The band of the O-H stretch of OH bonded to Al (one mode per cell) at the reacting site after the step Al-O-H* + HfCl4 → Al-O-HfCl3* + HCl (earlier: AlMe3 monomer binds at O-H and loses Me as CH4, then H2O replaces the grafted group's Me with OH, releasing CH4 (twice)) on α-cristobalite SiO2(101) with 4.9 single silanols per nm² (1.6 nm² cell) was studied in rev-vdW-DF2 (remark: not checked against measurements; the product may have lower forms), where its absolute IR intensity A per cell (E-field perpendicular to the surface) equals 30 km/mol.

An O atom (bonded to 3 Ga; 3.61 Å from the defect) at interstitial H (charge +1; as a hydroxyl; nearest metals Ga at 2.4 Å, Ga at 2.4 Å, Ga at 2.7 Å, In at 3.1 Å and Ga at 3.1 Å) in amorphous In-Ga-Zn oxide (In:Ga:Zn = 1:4:1) was studied in LAK on r²SCAN geometries (remark: such values missed their lab check; a learned potential made the glass; the sign means little, as η is near 1), where its ¹⁷O quadrupole coupling C_Q (eQV_zz/h) equals -3.15 MHz.

An In atom (bonded to 6 O; 2.99 Å from the defect) at interstitial H (charge -1; as a hydroxyl; nearest metals Ga at 2.4 Å, Ga at 2.4 Å, In at 3.0 Å, In at 3.0 Å and Zn at 3.3 Å) in a-In–Ga–Zn–O with cation ratio In:Ga:Zn = 3:1:1 was studied in LAK on r²SCAN geometries (remark: such values missed their lab check, which had only other elements; a learned potential made the glass; metals trap two of the electrons, and in HSE06 such forms are almost never as stable as charge +1; includes a lasting rearrangement of the glass), where its ¹¹⁵In C_Q equals -158 MHz.

Within ωB97X-D3(BJ), the vapor-phase conversion of WO2Cl2 and AlH(CH3)2 into WH(O)2Cl and Al(CH3)2Cl by exchange of ligands is found to have a S(TS) − ΣS(isolated starting reactants) at 298 K and 1 bar for step 2 of 2 on the singlet path of -182.3 J/(mol K) and a zero-point correction to the barrier measured from the separated reactants for step 2 of 2 on the singlet pathway of 9.6 kJ mol⁻¹.

Within optB88-vdW//rev-vdW-DF2, CHNC(CH3)NCH on Al/Ru-terminated RuAl(110) (remark: the same calculation in rev-vdW-DF2 missed its lab check; some starts fell apart, so it may be short-lived) is found to have an energy of formation from CH4(g), NH3(g) and H2(g) of 4.13 eV.

Intact adsorbed H2O on bare In0.5Ga0.5As(110) (coverage 0.69 per nm²) was studied in r²SCAN on r²SCAN+rVV10 geometries (remark: the alloy is an ordered stand-in), where its ΔVL on adsorption with respect to the adsorbate-free substrate equals -0.10 eV.

Within DFT-PBEsol, Pt at the coincidence interface of Ru(0001) with bcc Ta(110) (one solute atom per 0.76 nm², matched at 6:5 surface cells, rotated by 19.5°, Ta strained by 0.2% and -1.8%) (remark: the same calculation in r2SCAN missed its lab check; an idealized interface, with no sites tried inside the Ta; the conductor would break within itself first) is found to have a Rice-Wang change in work of separation per solute atom, solute on the Ru fracture surface (negative if embrittling) of -0.21 eV.

the (1 1 12)[1-10] symmetric tilt grain boundary in C11b WSi2 was studied in LAK + Landauer transport (remark: the same calculation in r2SCAN missed its lab check on pure metals' clean boundaries; sensitive to the cell, as the crystal has few channels), where its specific resistance equals 13.6 fΩ m², its electron reflection coefficient R (mean) equals 65.2 % and its Landauer–Büttiker conductance per unit area equals 0.04795 ×10¹⁵ S/m².

Within PBEsol on HSE06 geometries, a substitutional Ni atom (NiC) in diamond (C) (charge +1, spin 1/2, about C2v symmetry, nucleus: C with 4 C at 1.52 to 1.55 Å, 3.91 Å from the atom with the most spin, mean of 2 alike) is found to have an isotropic HFCC for ¹³C of 21.1 MHz, an axial component b of the carbon-13 hyperfine tensor (A∥ = a + 2b) of 3.88 MHz and an atomic spin population (Voronoi partitioning) of 0.029 electrons.

A Si–Mg defect pair (SiC–MgSi) in 4H-SiC (space group P63mc, #186) (4H polytype, charge +1, spin 1/2, on the hexagonal site of Si and the quasi-cubic site of C, about Cs symmetry, nucleus: Si with 3 C at 1.86 to 1.89 Å and 1 Si at 2.47 Å, 2.47 Å from the atom with the most spin, mean of 2 alike) was studied in DFT-HSE06 (remark: this charge is never the stable one), where its atomic spin population (Voronoi partitioning) equals 0.165 electrons, its s-orbital spin population in the atom's PAW sphere equals 0.013 electrons, its PAW-sphere p spin population of the atom equals 0.067 electrons and its atomic d spin population ρ_d (PAW sphere) equals 0.009 electrons.

a near-interface Ga dangling bond with three N back-bonds at SiO2 on both polar faces of Al0.25Ga0.75N (0.6 Å into the Al0.25Ga0.75N from interface 1, the metal face, (0001), of Al0.25Ga0.75N against SiO2, total charge 0, reaction: among the atoms of Ga-H + HF, a step that breaks Ga-H and F-H and forms Al-F and H-H) was studied in DFT-r2SCAN (remark: one path at one site in one model; an end point may not be fully relaxed; the path dips below its start; not checked against measurements), where its energy difference between final and initial states, E_f − E_i equals -0.59 eV.

Within PBEsol on r²SCAN geometries, Sb on Mo's site in amorphous MoN (mean over sites) (remark: not checked against measurements; a learned potential made the glass) is found to have a substitution energy relative to bulk Sb and bulk Mo of 3.17 eV.

Cr at the Ti position (CrTi) in tetragonal SrTiO3 (charge +1, spin 1/2, about C1 symmetry, nucleus: O with 1 Ti at 1.83 Å, 1 Cr at 2.11 Å and 3 Sr at 2.67 to 2.78 Å, 2.11 Å from the atom with the most spin) was studied in DFT-HSE06 (remark: some of the distortion may be the host's own), where its ¹⁷O Fermi contact term equals -1.47 MHz, its anisotropic ¹⁷O hyperfine coupling constant b (A∥ = a + 2b) equals -1.75 MHz, its ¹⁷O quadrupole coupling constant equals -1.95 MHz, its asymmetry parameter η equals 0.13, its atomic spin population (Voronoi partitioning) equals 0.008 electrons and its PAW-sphere p spin population of the atom equals 0.002 electrons.

Within r²SCAN+rVV10, a gain peak (mostly the symmetric C-H stretch of CH2 bonded to C and Ru) in the infrared difference spectrum (after less before, reacting groups only, field normal to the surface, 20 cm-1 line width) of the step Pt(MeCp)Me3 → C9H15Pt* + H* (Pt(MeCp)Me3 dissociates at a C-H bond of the ring's methyl) on bare Ru(0001) (1.0 nm² cell) (remark: not checked against measurements; the product may have lower forms) is found to have a height-matched single-line IR intensity gained per simulation cell of 1.7 km/mol.

Within r²SCAN on HSE06 geometries, a vacancy–Si defect pair (VP–SiGa) in Ga1 P1 (charge -1, spin 1/2, about C1 symmetry, nucleus: Si with 3 P at 2.32 to 2.36 Å, part of the defect, 3.49 Å from the atom with the most spin) (remark: a lower, rearranged state exists; the isotropic part lacks core polarization) is found to have an A_iso(²⁹Si) of -121 MHz and an A_dip(²⁹Si) (A∥ = A_iso + 2A_dip) of -5.22 MHz.

a •N≡Si2Ga dangling bond with an added F, near the interface of Si3N4 on polar-face Al0.25Ga0.75N (1.4 Å inside a-Si3N4, from interface 1, the metal face (0001) of Al0.25Ga0.75N against Si3N4) was studied in DFT-HSE06 (remark: one site in one model; this method missed its lab check), where its isotropic N-14 hyperfine coupling constant of the atom with the largest spin density, charge state +1 equals 27.3 MHz.

polar orthorhombic (Pca21) Hf0.5Zr0.5O2 with Mg on 6.25% of the cation sites and Nb on 12.5% of the cation sites (stress-free, one quasi-random Hf13Zr13Nb4Mg2O64 cell, uniform polarization reversal with the polar and spacer layers swapping roles) was studied in r²SCAN+rVV10 (remark: this method missed its lab check; real films switch at far lower fields), where its intrinsic coercive field from max. dE/dP along the path, forward switching equals 8.4 MV/cm and its intrinsic coercive field from max. dE/dP along the path, backward switching equals 9.6 MV/cm.

Within PBEsol on r²SCAN+rVV10 geometries, a substrate-free film of 7 cation layers cut parallel to (0001) from a wurtzite-type GaN crystal (P63mc) (2×2 supercell, 3 OH⁻ added on the face P points toward and 3 H⁺ on the opposite face, 1 substitutional Al_Ga per 35 Å² in the outermost cation layer of the face P points toward) (remark: the same calculation in r2SCAN+rVV10 missed its lab check) is found to have a ΔE_seg vs. mid-slab site (< 0 if segregation is favored) of -0.542 eV per Al.

substitutional Al on Ru sites at the RuAl(110)/TiN(111) interface (N-terminated TiN) (1 antisite/1.64 nm², 13:21 surface-cell match, twist angle 11.3°, strain in TiN of 1.7% and -1.2%) was studied in DFT-r2SCAN (remark: not checked against measurements; an idealized interface, with no sites tried inside the TiN), where its solute binding energy at the most stable site relative to a substitutional site in bulk RuAl, negative if bound equals -1.21 eV.

Within PBEsol on r²SCAN geometries, an excess Mo atom in non-crystalline ZrB2 (starting positions at the largest voids, after relaxation, mean over sites) (remark: not checked against measurements; a learned potential made the glass) is found to have a dissolution energy relative to bulk Mo of 0.15 eV.

Sc at the Si position (ScSi) in Mo1 Si2 (space group I4/mmm, #139) (element-rich limits at μ_i = μ_i(pure element) or where a vacancy formation energy reaches zero, other compounds neglected) was studied in optB86b-vdW on r²SCAN geometries (remark: not checked against measurements; may not be converged with the cell's size), where its heat of solution of bulk scandium at the Mo-rich limit equals 0.25 eV and its heat of solution of bulk scandium at the Si-rich limit equals 0.94 eV.

Random substitution of tungsten by antimony in W (space group Im-3m, #229) (mean over directions with stationary atoms, 3.0 defects for every 100 sites of the host lattice) was studied in LDA + Kubo-Greenwood on PBEsol geometries (remark: spin-orbit coupling, which is left out, would probably raise it), where its residual electrical resistivity equals 25.1 uOhm cm and its residual electrical resistivity normalized by defect concentration equals 8.4 μΩ cm per % of sites.

Within LAK on r²SCAN geometries, an In atom (bonded to 6 O; 2.65 Å from the defect) at interstitial H (charge +1; as a hydroxyl; nearest metals In at 2.5 Å, In at 2.7 Å, In at 2.9 Å, In at 3.2 Å and In at 3.3 Å) in a-InGaO (In:Ga = 3:1) (remark: such values missed their lab check, which had only other elements; a learned potential made the glass) is found to have a ¹¹⁵In C_Q of -167 MHz.

An ordered monolayer of the carboxylic acid C7HF5O2 (R-COOH → RCOO* + H*, R = pentafluorophenyl, H* on a surface anion) on WO3(001) (monoclinic, clean surface) (3.69 molecules/nm², 2 per cell) was studied in BEEF-vdW on rev-vdW-DF2 geometries (remark: this kind of calculation missed its lab check; such changes were mostly too negative; protons moved, so the layer isn't quite the equation's product), where its coating-induced vacuum level shift without band bending equals -0.96 eV.

Within DFT-r2SCAN, an O atom (bonded to 3 In and 1 Zn; 3.85 Å from the defect) at an O vacancy with one H 3.1 Å away (charge -1; as H on metal; the missing O was bonded to 4 In; the metals nearest to the vacant site are In at 1.7 Å, In at 1.9 Å, In at 2.2 Å, In at 3.1 Å and In at 3.7 Å) in a-In–Ga–Zn–O with cation ratio In:Ga:Zn = 10:1:1 (remark: not checked against measurements; a learned potential made the glass; it may ionize in a larger cell; metals trap two of the electrons, and in HSE06 such forms are almost never as stable as charge +1; without the cell's charged background, about 0.2 eV higher per unit of positive charge; with the core hole its sign may differ) is found to have an O 1s XPS binding energy shift (initial-state approximation) referenced to the mean of all O sites in the defect-free film of 0.17 eV and an initial-state O 1s core-level binding energy shift relative to the same atom in the defect-free structure of 0.00 eV.

Within ωB97M-V/SMD//B3LYP-D4, Hf(OH)3-NH2 dissolved in water (prior to attack on the bond marked by the dash) is found to have a Wiberg index of the scissile Hf–N bond to the leaving group of 0.94, an IAO partial charge of the central Hf of 1.83 e, an IAO atomic charge on the departing N atom of -1.02 e, a highest occupied orbital eigenvalue ε_H of -9.414 eV and a LUMO energy (may be a diffuse state) of 0.663 eV.

Au_i in a-SiCN:H ([H] = 39 at.%) (charge q = +1, E_F − E_VBM = E_g/2, mean of the per-cell minimum-energy sites) was studied in r²SCAN+rVV10 on r²SCAN geometries (remark: not checked against measurements; the glass is a bond-switching model), where its dissolution energy relative to bulk Au equals 2.19 eV and its dissolution energy with respect to a free Au atom equals -1.63 eV.

Within LAK on r²SCAN geometries, an O atom (bonded to 1 In and 2 Ga; to 1 In and 3 Ga without the defect; 3.96 Å from the defect) at interstitial H (charge +1; as a hydroxyl; nearest metals Ga at 2.4 Å, Ga at 2.6 Å, In at 2.7 Å, Ga at 2.8 Å and Ga at 3.0 Å) in a-In–Ga–Zn–O with cation ratio In:Ga:Zn = 2:3:1 (remark: such values missed their lab check; a learned potential made the glass) is found to have a ¹⁷O quadrupole coupling C_Q (eQV_zz/h) of 3.14 MHz.

Within HSE06 on r²SCAN+rVV10 geometries, a free-standing ZrO2 slab (parent phase: polar orthorhombic Pca21, orientation: (001), cation layers: 8) (polar axis ∥ c, H2O coverage of 2 per 27 Å² cell on each face, face signs from as-cut P) (remark: not checked against measurements; the film left that phase as it relaxed, and what it became depends on the search; sensitive to the arrangement of H; the k-mesh can miss a band edge) is found to have an ionisation potential at the negatively polarised face of 5.93 eV and an electron affinity (negative polarization face) of 0.68 eV.

Ag at the Ge position (AgGe) in argutite (GeO2) (charge 0, spin 1/2, about D2h symmetry, nucleus: O with 2 Ge at 1.82 Å and 1 Ag at 2.05 Å, 2.05 Å from the atom with the most spin, mean of 2 alike) was studied in PBEsol on HSE06 geometries, where its ¹⁷O Fermi contact term equals -105 MHz, its anisotropic ¹⁷O hyperfine coupling constant b (A∥ = a + 2b) equals -26.9 MHz, its ¹⁷O quadrupole coupling constant equals 8.33 MHz and its atomic spin population (Voronoi partitioning) equals 0.168 electrons.

Within rev-vdW-DF2, the reaction CH3OH* → CH3* + OH* on Ir(111) precovered with 2.5 Me-amd per nm² (1.61 nm² cell, Me-amd: N,N'-dimethylacetamidinate) (remark: a lower path, on which other bonds change too, may exist) is found to have a d(C–O) at the transition state for the bond being cleaved of 2.21 Å, an abs(ν_imag) at the TS, rigid slab of 467 cm-1, a Q_ads^TS (Bader, net) of -0.30 e and a zero-point energy correction to the forward activation energy of -0.12 eV.

A recoiling Se atom in WSe2 (2H polytype, bonded to 3 W, 150-atom cell at 0 K, at r2SCAN+rVV10's lattice, kicked along [-0.11 -0.89 1 -0.55], 104° from pointing at a bonded neighbour, on a line that passes 1.2 Å from the Se atom 4.9 Å ahead, one trajectory after a recoil of 11.9 eV) was studied in DFT-r2SCAN (remark: not checked against measurements), where its stored energy of the relaxed damage equals 6.83 eV.